DFT results

LaYO2Te (space group I4mm) by DD-r²SCANH with spin-orbit coupling => calculated energy gap 2.71 eV
TiTaO3N (space group P212121), (111) surface by r2SCAN => E_surf 1.39 J/m²
alpha-Y2Si2O7 (space group #2) by r2SCAN => formation enthalpy -3.50 eV atom⁻¹
Hg3SeS2 (space group #62), (0 1 0)-oriented surface by r²SCAN+rVV10 => E_surf 0.18 J/m²